First-principles data

Task: estimate the HISS result for Fe9Ge in C2/m (at 5 GPa).
Answer: magnetic moment 2.46 μ_B/atom

Task: estimate the PBEsol result for SrCuO6I in P312, #149 (remark: doubtful: two programs disagree under PBEsol).
Answer: magnetic moment 0.22 μ_B/atom

Task: estimate the PBEsol result for NbCo2Zn in Fm-3m.
Answer: magnetic moment 0.24 μ_B/atom

Measurements on unstrained MnCo2Sn (Fm-3m) find a saturation moment per atom of 1.24 μB (low temperature compared to Tc, SQUID magnetometry).
Q: What does PBEsol+SOC give for full-Heusler MnCo2Sn (+3% (001) biaxial strain)?
A: The magnetic moment is 1.26 μ_B/atom.

Q: What does HISS give for DyYV2O8 in I-4m2?
A: The magnetic moment is 0.42 μ_B/atom.

Task: estimate the LDA result for Ag2MnSnS4 in I-42m, #121.
Answer: magnetic moment 0.00 μ_B/atom

Q: What does mBEEF give for BaSrCaFeS6 in F-43m, #216?
A: The magnetic moment is 0.37 μ_B/atom.

Task: estimate the r²SCAN+D3(BJ) result for VCl2 (vanadium(II) chloride) in C2/m, #12 (+1.5% [010]/[001] shear strain).
Answer: magnetic moment 0.00 μ_B/atom